Relaxed structures from a DFT study of Co(acac)3 adsorbed on Si-terminated CoSi2(111) precovered with 16.1 Si per nm²

They can include metastable forms and reference structures, such as a clean host or a free molecule. Learned potentials proposed many of the starting structures, and made any amorphous part.

A slab (C15Co49H21O6Si120), relaxed in rev-vdW-DF2 with the first 72 atoms held:
211
Lattice="13.1029 0 0 -6.5515 11.3475 0 0 0 35" pbc="T T F"
Si 4.368 0 6
Si 10.919 0 6
Si 1.092 1.891 6
Si 7.643 1.891 6
Si -2.184 3.783 6
Si 4.368 3.783 6
Si 1.092 5.674 6
Si 7.643 5.674 6
Si -2.184 7.565 6
Si 4.368 7.565 6
Si -5.46 9.456 6
Si 1.092 9.456 6
Co 2.184 0 6.772
Co 8.735 0 6.772
Co -1.092 1.891 6.772
Co 5.46 1.891 6.772
Co 2.184 3.783 6.772
Co 8.735 3.783 6.772
Co -1.092 5.674 6.772
Co 5.459 5.674 6.772
Co -4.368 7.565 6.772
Co 2.184 7.565 6.772
Co -1.092 9.456 6.772
Co 5.459 9.456 6.772
Si 0 0 7.544
Si 6.551 0 7.544
Si 3.276 1.891 7.544
Si 9.827 1.891 7.544
Si 0 3.783 7.544
Si 6.551 3.783 7.544
Si -3.276 5.674 7.544
Si 3.276 5.674 7.544
Si 0 7.565 7.544
Si 6.551 7.565 7.544
Si -3.276 9.456 7.544
Si 3.276 9.456 7.544
Si 2.184 0 9.088
Si 8.735 0 9.088
Si -1.092 1.891 9.088
Si 5.46 1.891 9.088
Si 2.184 3.783 9.088
Si 8.735 3.783 9.088
Si -1.092 5.674 9.088
Si 5.459 5.674 9.088
Si -4.368 7.565 9.088
Si 2.184 7.565 9.088
Si -1.092 9.456 9.088
Si 5.459 9.456 9.088
Co 0 0 9.861
Co 6.551 0 9.861
Co 3.276 1.891 9.861
Co 9.827 1.891 9.861
Co 0 3.783 9.861
Co 6.551 3.783 9.861
Co -3.276 5.674 9.861
Co 3.276 5.674 9.861
Co 0 7.565 9.861
Co 6.551 7.565 9.861
Co -3.276 9.456 9.861
Co 3.276 9.456 9.861
Si 4.368 0 10.633
Si 10.919 0 10.633
Si 1.092 1.891 10.633
Si 7.643 1.891 10.633
Si -2.184 3.783 10.633
Si 4.368 3.783 10.633
Si 1.092 5.674 10.633
Si 7.643 5.674 10.633
Si -2.184 7.565 10.633
Si 4.368 7.565 10.633
Si -5.46 9.456 10.633
Si 1.092 9.456 10.633
Si 0 0 12.178
Si 6.551 0.001 12.178
Si 3.275 1.891 12.178
Si 9.826 1.892 12.178
Si -0.001 3.783 12.178
Si 6.551 3.783 12.176
Si -3.276 5.673 12.177
Si 3.276 5.674 12.178
Si 0 7.565 12.178
Si 6.551 7.565 12.176
Si -3.277 9.455 12.178
Si 3.275 9.457 12.178
Co 4.367 0 12.947
Co 10.919 0.002 12.948
Co 1.092 1.893 12.947
Co 7.643 1.892 12.949
Co -2.183 3.783 12.948
Co 4.367 3.782 12.947
Co 1.092 5.674 12.948
Co 7.644 5.674 12.95
Co -2.183 7.565 12.948
Co 4.367 7.567 12.948
Co -5.46 9.457 12.949
Co 1.092 9.457 12.947
Si 2.183 0.001 13.714
Si 8.735 0.001 13.715
Si -1.091 1.893 13.716
Si 5.46 1.892 13.715
Si 2.184 3.784 13.716
Si 8.736 3.783 13.715
Si -1.092 5.675 13.716
Si 5.459 5.675 13.71
Si -4.367 7.566 13.714
Si 2.184 7.566 13.715
Si -1.092 9.457 13.713
Si 5.46 9.458 13.715
Si 4.367 0.001 15.249
Si 10.919 0.003 15.25
Si 1.092 1.895 15.249
Si 4.367 3.782 15.249
Si 1.092 5.675 15.25
Si -2.182 7.565 15.25
Si 4.367 7.569 15.25
Si 1.092 9.458 15.249
Si 7.643 1.893 15.252
Si -2.182 3.783 15.251
Si 7.643 5.675 15.252
Si -5.46 9.457 15.252
Co 5.455 5.676 16.046
Co 2.183 0.005 16.052
Co 8.736 0.002 16.055
Co -1.09 1.893 16.057
Co 5.458 1.891 16.055
Co 2.184 3.785 16.057
Co 8.738 3.784 16.054
Co -1.09 5.675 16.056
Co -4.363 7.566 16.053
Co 2.183 7.568 16.055
Co -1.091 9.457 16.052
Co 5.458 9.462 16.055
Si 0.002 0.003 16.782
Si 6.553 0.003 16.779
Si 3.277 1.896 16.783
Si 9.83 1.894 16.781
Si 0.002 3.786 16.786
Si 6.552 3.787 16.776
Si -3.273 5.676 16.782
Si 3.274 5.678 16.78
Si 0.001 7.568 16.782
Si 6.553 7.569 16.771
Si -3.275 9.463 16.774
Si 3.276 9.46 16.781
Si 2.178 0.004 18.374
Si -1.09 1.889 18.381
Si 5.456 1.888 18.381
Si 2.183 3.781 18.383
Si 8.733 3.778 18.378
Si -1.094 5.669 18.382
Si 5.448 5.673 18.369
Si -4.359 7.559 18.377
Si 2.182 7.561 18.379
Si -1.093 9.449 18.375
Si 5.458 9.455 18.38
Si 2.183 11.345 18.379
Si 3.273 1.888 19.419
Si 9.83 1.888 19.411
Si -0.001 3.78 19.42
Si 6.544 3.792 19.391
Si 3.273 5.672 19.421
Si 9.823 5.664 19.415
Si 0 7.56 19.416
Si 6.558 7.552 19.378
Si -3.279 9.462 19.396
Si 3.272 9.454 19.414
Si -0.003 11.338 19.405
Si 6.551 11.346 19.42
H 7.887 2.132 21.752
H -2.589 8.226 22.018
H 5.946 9.3 22.005
H 4.794 7.933 22.168
H -4.879 8.738 22.186
H 6.186 2.207 22.263
H -2.092 6.536 22.358
C 7.206 1.99 22.61
C 5.579 8.514 22.677
C -2.599 7.423 22.766
C 8.016 7.86 22.799
H 7.279 0.944 22.932
C 6.68 7.594 23.138
C -3.998 7.062 23.194
O 7.183 4.147 23.545
H 5.114 8.982 23.559
C 7.591 2.947 23.708
H -2.03 7.747 23.652
O 9.033 6.023 23.934
O 6.278 6.61 23.85
H 8.651 1.429 24.777
C 8.366 2.479 24.781
Co 7.457 5.507 24.826
O 5.94 4.817 25.704
C 8.815 3.277 25.839
O 8.547 4.517 26.002
O 7.752 6.981 25.966
H 3.378 4.706 26.39
C 5.377 5.399 26.692
H 9.851 1.612 26.769
C 9.7 2.688 26.908
H 10.675 3.196 26.89
C 6.97 7.288 26.928
H 7.477 9.368 26.986
C 4.133 4.71 27.191
C 5.821 6.58 27.307
H 4.363 3.661 27.424
C 7.379 8.525 27.686
H 9.256 2.873 27.897
H 3.717 5.201 28.078
H 5.243 6.962 28.146
H -4.734 8.363 28.137
H 6.661 8.784 28.473

A slab (C15Co49H21O6Si120), relaxed in rev-vdW-DF2 with the first 72 atoms held:
211
Lattice="13.1029 0 0 -6.5515 11.3475 0 0 0 35" pbc="T T F"
Si 4.368 0 6
Si 10.919 0 6
Si 1.092 1.891 6
Si 7.643 1.891 6
Si -2.184 3.783 6
Si 4.368 3.783 6
Si 1.092 5.674 6
Si 7.643 5.674 6
Si -2.184 7.565 6
Si 4.368 7.565 6
Si -5.46 9.456 6
Si 1.092 9.456 6
Co 2.184 0 6.772
Co 8.735 0 6.772
Co -1.092 1.891 6.772
Co 5.46 1.891 6.772
Co 2.184 3.783 6.772
Co 8.735 3.783 6.772
Co -1.092 5.674 6.772
Co 5.459 5.674 6.772
Co -4.368 7.565 6.772
Co 2.184 7.565 6.772
Co -1.092 9.456 6.772
Co 5.459 9.456 6.772
Si 0 0 7.544
Si 6.551 0 7.544
Si 3.276 1.891 7.544
Si 9.827 1.891 7.544
Si 0 3.783 7.544
Si 6.551 3.783 7.544
Si -3.276 5.674 7.544
Si 3.276 5.674 7.544
Si 0 7.565 7.544
Si 6.551 7.565 7.544
Si -3.276 9.456 7.544
Si 3.276 9.456 7.544
Si 2.184 0 9.088
Si 8.735 0 9.088
Si -1.092 1.891 9.088
Si 5.46 1.891 9.088
Si 2.184 3.783 9.088
Si 8.735 3.783 9.088
Si -1.092 5.674 9.088
Si 5.459 5.674 9.088
Si -4.368 7.565 9.088
Si 2.184 7.565 9.088
Si -1.092 9.456 9.088
Si 5.459 9.456 9.088
Co 0 0 9.861
Co 6.551 0 9.861
Co 3.276 1.891 9.861
Co 9.827 1.891 9.861
Co 0 3.783 9.861
Co 6.551 3.783 9.861
Co -3.276 5.674 9.861
Co 3.276 5.674 9.861
Co 0 7.565 9.861
Co 6.551 7.565 9.861
Co -3.276 9.456 9.861
Co 3.276 9.456 9.861
Si 4.368 0 10.633
Si 10.919 0 10.633
Si 1.092 1.891 10.633
Si 7.643 1.891 10.633
Si -2.184 3.783 10.633
Si 4.368 3.783 10.633
Si 1.092 5.674 10.633
Si 7.643 5.674 10.633
Si -2.184 7.565 10.633
Si 4.368 7.565 10.633
Si -5.46 9.456 10.633
Si 1.092 9.456 10.633
Si 0 0 12.177
Si 6.552 0.001 12.178
Si 3.276 1.891 12.177
Si 9.827 1.893 12.178
Si 0 3.783 12.177
Si 6.552 3.783 12.176
Si -3.276 5.674 12.176
Si 3.277 5.673 12.178
Si 0 7.565 12.178
Si 6.552 7.565 12.176
Si -3.277 9.456 12.178
Si 3.276 9.456 12.178
Co 4.368 0 12.948
Co 10.919 0.001 12.947
Co 1.093 1.892 12.947
Co 7.644 1.892 12.949
Co -2.183 3.784 12.948
Co 4.369 3.783 12.948
Co 1.093 5.675 12.948
Co -2.183 7.566 12.949
Co 4.368 7.566 12.949
Co -5.46 9.457 12.949
Co 1.092 9.457 12.946
Co 7.644 5.675 12.951
Si 2.184 0.001 13.714
Si 8.736 0.001 13.716
Si -1.091 1.893 13.713
Si 5.46 1.892 13.715
Si 2.185 3.784 13.713
Si 8.736 3.784 13.714
Si -1.091 5.675 13.715
Si 5.46 5.675 13.714
Si -4.368 7.566 13.714
Si 2.184 7.567 13.716
Si -1.091 9.457 13.716
Si 5.46 9.458 13.715
Si 4.369 0.001 15.249
Si 10.919 0.003 15.249
Si 1.093 1.893 15.249
Si 1.094 5.676 15.249
Si 1.093 9.458 15.248
Si 7.645 1.894 15.251
Si -2.182 3.787 15.251
Si 4.37 3.782 15.25
Si 7.644 5.676 15.254
Si -2.183 7.567 15.251
Si 4.369 7.567 15.251
Si -5.461 9.459 15.251
Co 2.185 0.003 16.052
Co 8.736 0.002 16.056
Co -1.09 1.895 16.051
Co 5.461 1.891 16.055
Co 2.187 3.784 16.051
Co 8.74 3.785 16.053
Co -1.087 5.678 16.056
Co 5.459 5.675 16.053
Co -4.367 7.571 16.053
Co 2.184 7.569 16.055
Co -1.088 9.459 16.055
Co 5.458 9.461 16.055
Si 0.001 0.005 16.778
Si 6.554 0.004 16.784
Si 3.278 1.894 16.779
Si 9.83 1.894 16.777
Si 0.004 3.787 16.777
Si 6.556 3.785 16.78
Si -3.273 5.681 16.78
Si 3.276 5.679 16.777
Si 0.003 7.57 16.784
Si 6.551 7.569 16.78
Si -3.272 9.461 16.777
Si 3.277 9.461 16.784
Si 5.46 1.887 18.382
Si 12.006 1.893 18.374
Si 2.188 3.78 18.374
Si 8.742 3.78 18.377
Si -1.093 5.674 18.382
Si 5.455 5.665 18.378
Si 2.179 7.567 18.379
Si 8.729 7.569 18.377
Si -1.087 9.453 18.379
Si 5.455 9.452 18.382
Si -4.37 11.342 18.375
Si 2.179 11.34 18.38
Si 13.097 0.004 19.402
Si 3.271 1.883 19.408
Si 9.823 1.881 19.408
Si 0.006 3.779 19.402
Si 6.562 3.78 19.399
Si 3.269 5.676 19.406
Si 9.818 5.681 19.399
Si -0.001 7.563 19.423
Si 6.544 7.551 19.401
Si -3.269 9.454 19.406
Si 3.273 9.453 19.422
Si -0.001 11.344 19.423
H -5.198 9.336 21.624
H 10.686 3.633 21.656
H 4.37 4.146 21.677
H -1.655 5.097 22.311
H 5.233 2.753 22.362
H 6.286 9.295 22.351
C 4.588 3.607 22.615
C -2.055 4.11 22.583
C 7.353 9.43 22.576
H 3.637 3.25 23.03
H -1.256 3.482 22.997
H -5.573 10.438 22.973
O 6.551 4.69 23.323
O 9.121 5.25 23.299
O 7.346 7.194 23.301
C 9.895 4.262 23.541
C 7.824 8.359 23.525
C 5.304 4.536 23.561
Co 7.683 5.719 24.432
C -4.364 8.692 24.535
H 10.472 2.528 24.648
C 9.739 3.329 24.577
C 4.579 5.166 24.584
H -4.028 9.726 24.591
H 3.515 4.948 24.654
C 8.698 3.349 25.515
C 5.126 6.062 25.511
C -3.843 7.784 25.467
O 7.778 4.233 25.587
O 6.356 6.401 25.584
O 8.946 6.549 25.558
H 3.196 6.401 26.446
H -1.91 7.645 26.374
H 4.308 7.806 26.444
H -2.583 9.305 26.367
H 9.401 1.523 26.455
H 7.627 1.766 26.478
C 4.242 6.713 26.545
C -2.827 8.243 26.481
C 8.602 2.266 26.559
H -3.216 8.063 27.494
H 8.653 2.72 27.56
H 4.607 6.456 27.55

A slab (C15Co49H21O6Si120), relaxed in rev-vdW-DF2 with the first 72 atoms held:
211
Lattice="13.1029 0 0 -6.5515 11.3475 0 0 0 35" pbc="T T F"
Si 4.368 0 6
Si 10.919 0 6
Si 1.092 1.891 6
Si 7.643 1.891 6
Si -2.184 3.783 6
Si 4.368 3.783 6
Si 1.092 5.674 6
Si 7.643 5.674 6
Si -2.184 7.565 6
Si 4.368 7.565 6
Si -5.46 9.456 6
Si 1.092 9.456 6
Co 2.184 0 6.772
Co 8.735 0 6.772
Co -1.092 1.891 6.772
Co 5.46 1.891 6.772
Co 2.184 3.783 6.772
Co 8.735 3.783 6.772
Co -1.092 5.674 6.772
Co 5.459 5.674 6.772
Co -4.368 7.565 6.772
Co 2.184 7.565 6.772
Co -1.092 9.456 6.772
Co 5.459 9.456 6.772
Si 0 0 7.544
Si 6.551 0 7.544
Si 3.276 1.891 7.544
Si 9.827 1.891 7.544
Si 0 3.783 7.544
Si 6.551 3.783 7.544
Si -3.276 5.674 7.544
Si 3.276 5.674 7.544
Si 0 7.565 7.544
Si 6.551 7.565 7.544
Si -3.276 9.456 7.544
Si 3.276 9.456 7.544
Si 2.184 0 9.088
Si 8.735 0 9.088
Si -1.092 1.891 9.088
Si 5.46 1.891 9.088
Si 2.184 3.783 9.088
Si 8.735 3.783 9.088
Si -1.092 5.674 9.088
Si 5.459 5.674 9.088
Si -4.368 7.565 9.088
Si 2.184 7.565 9.088
Si -1.092 9.456 9.088
Si 5.459 9.456 9.088
Co 0 0 9.861
Co 6.551 0 9.861
Co 3.276 1.891 9.861
Co 9.827 1.891 9.861
Co 0 3.783 9.861
Co 6.551 3.783 9.861
Co -3.276 5.674 9.861
Co 3.276 5.674 9.861
Co 0 7.565 9.861
Co 6.551 7.565 9.861
Co -3.276 9.456 9.861
Co 3.276 9.456 9.861
Si 4.368 0 10.633
Si 10.919 0 10.633
Si 1.092 1.891 10.633
Si 7.643 1.891 10.633
Si -2.184 3.783 10.633
Si 4.368 3.783 10.633
Si 1.092 5.674 10.633
Si 7.643 5.674 10.633
Si -2.184 7.565 10.633
Si 4.368 7.565 10.633
Si -5.46 9.456 10.633
Si 1.092 9.456 10.633
Si 0 -0.001 12.178
Si 6.552 0 12.176
Si 3.276 1.89 12.178
Si 9.826 1.89 12.176
Si -0.001 3.782 12.178
Si 6.55 3.781 12.177
Si 3.275 5.673 12.178
Si 9.826 5.672 12.178
Si -0.001 7.564 12.178
Si 6.55 7.564 12.178
Si -3.276 9.455 12.177
Si 3.275 9.456 12.178
Co 4.368 -0.001 12.948
Co 10.92 0 12.949
Co 1.092 1.892 12.947
Co -2.184 3.782 12.95
Co 4.366 3.783 12.948
Co 1.092 5.673 12.948
Co 7.642 5.673 12.947
Co -2.184 7.564 12.948
Co 4.367 7.565 12.947
Co -5.46 9.456 12.947
Co 1.091 9.455 12.947
Co 7.643 1.891 12.95
Si 2.184 0 13.713
Si 8.736 0 13.711
Si -1.092 1.891 13.714
Si 5.459 1.891 13.714
Si 2.184 3.783 13.718
Si 8.735 3.783 13.714
Si -1.092 5.674 13.716
Si 5.459 5.674 13.715
Si -4.368 7.565 13.714
Si 2.184 7.565 13.716
Si -1.092 9.456 13.715
Si 5.46 9.456 13.716
Si 1.094 1.891 15.249
Si 7.64 5.674 15.249
Si -2.184 7.564 15.25
Si 4.366 7.565 15.249
Si -5.46 9.456 15.249
Si 1.091 9.454 15.249
Si 10.921 0 15.251
Si 7.643 1.89 15.253
Si -2.184 3.782 15.252
Si 4.366 3.783 15.25
Si 1.093 5.673 15.25
Si -2.183 11.346 15.25
Co 2.186 11.343 16.048
Co 2.185 0.001 16.051
Co -1.087 1.892 16.055
Co 5.457 1.892 16.052
Co 2.183 3.783 16.059
Co 8.734 3.787 16.053
Co -1.09 5.674 16.055
Co 5.457 5.676 16.054
Co 2.184 7.565 16.057
Co 8.734 7.564 16.053
Co -1.092 9.454 16.056
Co 5.461 9.455 16.056
Si 0.002 0.001 16.779
Si 6.553 0.002 16.777
Si 3.276 1.893 16.782
Si 9.828 1.893 16.77
Si 0.001 3.784 16.784
Si 6.55 3.785 16.778
Si -3.273 5.677 16.777
Si 3.276 5.676 16.786
Si 0.002 7.567 16.782
Si 6.552 7.566 16.782
Si -3.276 9.457 16.778
Si 3.278 9.456 16.781
Si 2.183 0 18.374
Si 5.451 1.885 18.375
Si 12.009 1.888 18.38
Si 2.181 3.776 18.385
Si 8.726 3.788 18.377
Si -1.092 5.667 18.378
Si 5.453 5.671 18.379
Si 2.183 7.561 18.382
Si 8.727 7.557 18.375
Si 5.454 9.45 18.38
Si -1.095 9.451 18.381
Si 2.183 11.335 18.372
Si 6.555 0.002 19.397
Si 3.273 1.885 19.423
Si 9.81 1.89 19.374
Si -0.004 3.778 19.422
Si 6.54 3.773 19.401
Si -3.275 5.673 19.41
Si 3.272 5.669 19.42
Si -0.002 7.557 19.414
Si 6.546 7.559 19.42
Si -3.288 9.449 19.398
Si 3.271 9.451 19.423
Si 6.553 11.341 19.406
H -0.786 9.494 21.739
H 11.65 1.929 21.999
H 11.066 0.235 22.081
H 8.332 5.248 22.058
H 9.99 3.576 22.23
H -1.94 10.778 22.178
H 6.636 4.81 22.455
C 11.164 1.18 22.637
C -1.359 9.934 22.574
C 9.342 2.922 22.813
C 7.673 4.815 22.822
H -2.035 9.161 22.963
C 9.809 1.631 23.118
C 8.088 3.418 23.204
O 6.559 0.271 23.485
H 11.802 0.977 23.511
C -0.403 10.418 23.633
H 7.699 5.453 23.72
O 9.178 0.757 23.803
O 7.226 2.784 23.907
H -0.435 8.532 24.64
C -0.018 9.537 24.657
Co 7.614 1.155 24.777
O 6.009 1.381 25.736
C 0.892 9.855 25.671
O 1.442 10.997 25.847
O 8.734 2.13 25.94
H 0.787 7.856 26.51
H 3.866 2.642 26.648
H 2.391 8.647 26.602
C 1.305 8.808 26.673
C 5.921 2.074 26.805
C 8.31 2.72 26.991
H 9.896 4.154 27.105
C 4.529 2.154 27.378
C 6.983 2.732 27.444
H 4.14 1.138 27.54
H 1.096 9.171 27.69
C 9.38 3.444 27.768
H 10.131 2.718 28.112
H 4.503 2.711 28.322
H 6.763 3.284 28.355
H 8.971 3.981 28.631

A slab (C15Co49H21O6Si120), relaxed in rev-vdW-DF2 with the first 72 atoms held:
211
Lattice="13.1029 0 0 -6.5515 11.3475 0 0 0 35" pbc="T T F"
Si 4.368 0 6
Si 10.919 0 6
Si 1.092 1.891 6
Si 7.643 1.891 6
Si -2.184 3.783 6
Si 4.368 3.783 6
Si 1.092 5.674 6
Si 7.643 5.674 6
Si -2.184 7.565 6
Si 4.368 7.565 6
Si -5.46 9.456 6
Si 1.092 9.456 6
Co 2.184 0 6.772
Co 8.735 0 6.772
Co -1.092 1.891 6.772
Co 5.46 1.891 6.772
Co 2.184 3.783 6.772
Co 8.735 3.783 6.772
Co -1.092 5.674 6.772
Co 5.459 5.674 6.772
Co -4.368 7.565 6.772
Co 2.184 7.565 6.772
Co -1.092 9.456 6.772
Co 5.459 9.456 6.772
Si 0 0 7.544
Si 6.551 0 7.544
Si 3.276 1.891 7.544
Si 9.827 1.891 7.544
Si 0 3.783 7.544
Si 6.551 3.783 7.544
Si -3.276 5.674 7.544
Si 3.276 5.674 7.544
Si 0 7.565 7.544
Si 6.551 7.565 7.544
Si -3.276 9.456 7.544
Si 3.276 9.456 7.544
Si 2.184 0 9.088
Si 8.735 0 9.088
Si -1.092 1.891 9.088
Si 5.46 1.891 9.088
Si 2.184 3.783 9.088
Si 8.735 3.783 9.088
Si -1.092 5.674 9.088
Si 5.459 5.674 9.088
Si -4.368 7.565 9.088
Si 2.184 7.565 9.088
Si -1.092 9.456 9.088
Si 5.459 9.456 9.088
Co 0 0 9.861
Co 6.551 0 9.861
Co 3.276 1.891 9.861
Co 9.827 1.891 9.861
Co 0 3.783 9.861
Co 6.551 3.783 9.861
Co -3.276 5.674 9.861
Co 3.276 5.674 9.861
Co 0 7.565 9.861
Co 6.551 7.565 9.861
Co -3.276 9.456 9.861
Co 3.276 9.456 9.861
Si 4.368 0 10.633
Si 10.919 0 10.633
Si 1.092 1.891 10.633
Si 7.643 1.891 10.633
Si -2.184 3.783 10.633
Si 4.368 3.783 10.633
Si 1.092 5.674 10.633
Si 7.643 5.674 10.633
Si -2.184 7.565 10.633
Si 4.368 7.565 10.633
Si -5.46 9.456 10.633
Si 1.092 9.456 10.633
Si -0.001 -0.001 12.178
Si 6.551 0.001 12.178
Si 3.276 1.892 12.178
Si 9.827 1.891 12.178
Si 0.001 3.782 12.178
Si 6.551 3.783 12.178
Si -3.275 5.674 12.178
Si 3.275 5.674 12.175
Si 0 7.565 12.177
Si 6.551 7.565 12.178
Si -3.276 9.456 12.178
Si 3.275 9.455 12.177
Co 4.367 0.001 12.947
Co 10.919 -0.001 12.949
Co 1.093 1.891 12.947
Co 7.644 1.892 12.948
Co -2.183 3.783 12.947
Co 4.368 3.783 12.949
Co 1.091 5.674 12.949
Co 7.645 5.675 12.947
Co -2.183 7.565 12.948
Co 4.368 7.565 12.95
Co -5.459 9.457 12.948
Co 1.091 9.458 12.948
Si 2.184 0.001 13.717
Si 8.736 0.001 13.716
Si -1.091 1.892 13.713
Si 5.46 1.892 13.716
Si 2.184 3.783 13.713
Si 8.736 3.784 13.714
Si -1.091 5.675 13.717
Si 5.461 5.675 13.714
Si -4.367 7.566 13.717
Si 2.184 7.566 13.711
Si -1.092 9.458 13.715
Si 5.46 9.457 13.716
Si 4.367 0.002 15.249
Si 1.093 1.89 15.248
Si -2.182 3.784 15.249
Si 7.646 5.676 15.248
Si 1.091 9.46 15.25
Si 10.92 -0.001 15.252
Si 7.644 1.893 15.25
Si 4.369 3.784 15.251
Si 1.092 5.675 15.252
Si -2.183 7.567 15.251
Si 4.368 7.566 15.252
Si -5.457 9.457 15.25
Co 2.181 7.571 16.047
Co 2.185 0.002 16.059
Co 8.736 0.004 16.057
Co -1.09 1.891 16.051
Co 5.46 1.892 16.055
Co 2.185 3.781 16.052
Co 8.738 3.786 16.052
Co -1.092 5.676 16.058
Co 5.466 5.675 16.053
Co -4.365 7.567 16.057
Co -1.093 9.46 16.054
Co 5.464 9.457 16.055
Si 0.002 0.003 16.782
Si 6.553 0.004 16.782
Si 3.278 1.894 16.782
Si 9.83 1.896 16.778
Si 0.001 3.785 16.776
Si 6.555 3.785 16.779
Si -3.273 5.678 16.784
Si 3.278 5.679 16.767
Si -0.001 7.57 16.779
Si 6.555 7.568 16.784
Si -3.275 9.46 16.785
Si 3.28 9.46 16.779
Si 5.455 1.887 18.379
Si 12.008 1.88 18.373
Si 2.18 3.772 18.376
Si 8.733 3.784 18.374
Si -1.095 5.672 18.383
Si 5.46 5.67 18.379
Si 2.17 7.57 18.368
Si 8.731 7.561 18.383
Si 5.46 9.45 18.381
Si -1.1 9.453 18.378
Si -4.373 11.343 18.384
Si 2.18 11.343 18.382
Si 3.272 1.884 19.42
Si 9.825 1.894 19.401
Si -0.006 3.769 19.4
Si 6.552 3.776 19.411
Si 3.26 5.681 19.367
Si 9.822 5.67 19.421
Si -0.003 7.568 19.412
Si 6.548 7.56 19.423
Si 3.274 9.443 19.401
Si -3.281 9.451 19.42
Si -0.009 11.342 19.414
Si 6.545 11.341 19.422
H 2.002 11.184 21.74
H 3.994 4.033 21.994
H -0.577 5.127 21.998
H 5.117 5.43 22.067
H 1.715 4.588 22.188
H 3.695 11.192 22.276
H -1.112 6.779 22.46
C 9.212 0.017 22.607
C 4.368 4.848 22.626
C 1.925 5.471 22.79
C -0.567 5.884 22.793
H 9.089 1.061 22.921
C 3.263 5.755 23.104
C 0.834 6.259 23.202
H 4.881 4.42 23.502
O 2.718 9.202 23.523
H -1.097 5.484 23.672
C 2.307 10.398 23.707
O 3.667 6.75 23.799
O 0.907 7.297 23.943
H 7.818 0.553 24.817
Co 2.495 7.833 24.804
C 1.558 10.852 24.803
O 4.025 8.539 25.645
O 2.251 6.349 25.943
C 1.141 10.042 25.866
O 1.42 8.803 26.011
H 6.628 8.627 26.219
C 4.64 7.943 26.593
H 6.652 0.341 26.825
H 2.619 3.942 26.909
C 3.079 6.033 26.864
C 5.901 8.634 27.044
H -0.678 10.085 26.989
C 0.284 10.617 26.965
C 4.238 6.745 27.203
H 5.683 9.686 27.276
C 2.717 4.778 27.617
H 6.346 8.149 27.92
H 0.772 10.452 27.936
H 4.858 6.353 28.006
H 1.736 4.912 28.096
H 3.462 4.526 28.38
